First-principles data

scalar-relativistic PBE0 predicts that an isolated neutral Li–Rh atom pair (lowest electronic state found, head-on collision, by centre-of-mass energy) (remark: not checked against measurements) has a distance of closest approach (at 1 eV) of 1.544 Å, a distance of closest approach (at 3 eV) of 1.380 Å, a distance of closest approach (at 10 eV) of 1.143 Å, a distance of closest approach (at 30 eV) of 0.932 Å, a distance of closest approach (at 100 eV) of 0.697 Å and a distance of closest approach (at 300 eV) of 0.4974 Å.
LAK on r2SCAN geometries predicts that an O atom (bonded to 1 In and 2 Ga; 3.62 Å from the defect) at interstitial H (charge +1; as a hydroxyl; nearest metals Ga at 2.4 Å, Zn at 2.6 Å, Ga at 2.6 Å, Ga at 3.1 Å and Zn at 3.1 Å) in amorphous InGaZnO4 (remark: such values missed their lab check; a learned potential made the glass) has a quadrupole coupling C_Q of ¹⁷O of 3.79 MHz.
scalar-relativistic Hartree-Fock gives an isolated neutral Zn–In atom pair (lowest electronic state found, relative to the separate atoms) (remark: not checked against measurements) an interaction energy (0.7 Å apart) of 682.2 eV, an interaction energy (0.8 Å apart) of 421.6 eV, an interaction energy (0.9 Å apart) of 268.8 eV, an interaction energy (1 Å apart) of 172.1 eV, an interaction energy (1.1 Å apart) of 107.7 eV and an interaction energy (1.2 Å apart) of 68.24 eV.
optB88-vdW//rev-vdW-DF2 gives MoCl5 adsorbed on Mo(110) precovered with 8.0 Cl per nm² (1.12 nm² cell) (remark: the same calculation in rev-vdW-DF2 missed its lab check on clean surfaces; the layer rearranges into a higher form than its reference, and a lower one may exist; an adsorbed state may be short-lived; it may split as it lands; it binds differently on the clean surface) a change in adsorption energy from the clean surface (positive if weaker) of 4.97 eV.
rev-vdW-DF2//r2SCAN+rVV10 gives the reaction Ge2H6(g) → GeH3* + GeH3* (dissociative adsorption; GeH3 goes to the Ga atom and GeH3 to the Si atom) at the two atoms of one dimer (bare Si and bare Ga) on hydrogen-passivated (2×1) reconstruction of the silicon (001) surface, outside the reaction site (2.36 nm² cell) (remark: not checked against measurements) an adsorption energy before reaction (negative if bound) of -0.51 eV and a reaction energy (from the separated reactants to the product) of -1.09 eV.
HSE06 on r2SCAN+rVV10 geometries gives polar orthorhombic (Pca21) HfO2 with Al on 12.5% of the cation sites and compensating vacancies on 3.12% of the O sites, with the dopants filling adjacent cation planes in turn, normal to the polar phase's a axis (stress-free, Hf28Al4O62 cell) (remark: not checked against measurements) a calculated band gap (counting any defect levels) of 5.84 eV.
DFT-r2SCAN predicts that rocksalt-structured AlN with 4.17% of its cation sites taken by Ca and 4.17% by Si (stress-free, one quasi-random Al44Ca2Si2N48 cell) (remark: the same calculation in r2SCAN+rVV10 missed its lab check) has an energy relative to the wurtzite phase of 392.0 meV per formula unit.
PBE0-D3(BJ)//ωB97X-D3(BJ) predicts that the gas-phase dissociative electron attachment e⁻ + BBr3(NCMe) → BBr2(NCMe)⁻ + Br (NCMe: acetonitrile) (remark: not checked against measurements) has a thermochemical threshold energy at 0 K of 1.22 eV.
transition-state theory on r2SCAN+rVV10 gives the reaction Hf(MeCp)2Me(OMe) → C14H19HfO* + H* (by C-H scission; Hf(MeCp)2Me(OMe) = methoxo(methyl)bis(methylcyclopentadienyl)hafnium) at a full inhibitor layer of trimethoxy(propyl)silane (bound by Si(nPr)(OMe)3 → SiC5H13O2* + CH2O* + ½ H2; 2.0 per nm²) on bare W(110) surface (1.48 nm² cell, gas at 10 Pa) (remark: not checked against measurements; a product has no bond to the surface, and might desorb; the reference layer relaxed to a lower form; with estimated vibrations) a log10 of the reverse rate constant in s⁻¹ (250 °C) of 3.9.
scalar-relativistic r2SCAN gives an isolated pair of neutral Br and Hg atoms (lowest electronic state found) a highest occupied orbital energy (0.35 Å apart) of -4.39 eV, a highest occupied orbital energy (0.4 Å apart) of -4.29 eV, a highest occupied orbital energy (0.45 Å apart) of -3.66 eV, a highest occupied orbital energy (0.5 Å apart) of -2.38 eV, a highest occupied orbital energy (0.6 Å apart) of -3.11 eV and a highest occupied orbital energy (0.7 Å apart) of -2.61 eV.
DFT-r2SCAN gives InAs (F-43m) with Se on 3.12% of the As sites (5.6×10²⁰ cm⁻³) (periodic array of neutral dopants, at the undoped r2SCAN+rVV10 lattice, no spin-orbit coupling) (remark: not checked against measurements) a number of free electrons per dopant of 1.
r2SCAN+rVV10 gives an unsupported 6-cation-layer slab model of the rutile (P42/mnm) TiO2 (110) surface (bare) (remark: the same calculation in HSE06 missed its lab check; the k-mesh can miss a band edge) an ionisation energy (from the bulk band edge, mean of both faces) of 7.46 eV.